DFT results

crystal; system; theory; remark; result
polar orthorhombic (Pca21) HfO2 with In on 12.5% of the cation sites and compensating vacancies on 3.12% of the O sites; stress-free, one quasi-random Hf28In4O62 cell, single domain, axis 1 the long one and 3 along the polarization as counted from fluorite; r²SCAN+rVV10; not checked against measurements; "piezoelectric stress constant e33 -1.19 C/m²; piezoelectric stress constant e31 -1.35 C/m²; piezoelectric stress constant e32 -1.12 C/m²; piezoelectric stress constant e15 -0.12 C/m²; piezoelectric stress constant e24 0.58 C/m²"
wurtzite AlN with Sr on 4.17% of the cation sites and Si on 4.17% of the cation sites; stress-free, one quasi-random Al44Sr2Si2N48 cell, single domain; PBEsol; not checked against measurements; "piezoelectric stress constant e33 1.56 C/m²; piezoelectric stress constant e31 -0.55 C/m²; piezoelectric stress constant e15 -0.39 C/m²; effective thin-film piezoelectric coefficient e31,f -1.05 C/m²"